First-principles data

Compound & System & Functional & Remark & Result \\
\hline
gaseous Mo(CO)4(PF3)⁺ & doublet, cation of: tetracarbonyl(trifluorophosphine)molybdenum & ωB97X-D3(BJ) & - & zero-point energy 1.180 eV \\
TiCl$_4$ adsorbed on a freestanding MoS$_2$ monolayer with one S vacancy per 16 top-layer S sites & coverage 0.72 per nm², intact & r2SCAN+rVV10 & - & shortest nonbonded distance from adsorbate Ti to surface S 3.79 Å; largest change in Ti-Cl bond length on adsorption 0.007 Å \\
dissociative electron ionisation of isolated AlH$_2$(SH) (products: AlH$_2$, SH⁺, 2 e⁻) & - & B2GP-PLYP-D3(BJ)//ωB97X-D3(BJ) & not checked against measurements & thermochemical threshold energy at 0 K 14.36 eV \\
pseudomorphic Pd on Ag(111) & 1 monolayer & r2SCAN+rVV10 & - & work function 5.21 eV; shortest distance from the first layer to substrate Ag 2.78 Å; Bader charge per atom of the first layer -0.11 e; magnitude of the top layer's Hirshfeld spin moment per atom 0.00 μB; top layer's d-band centre relative to the Fermi level -1.52 eV \\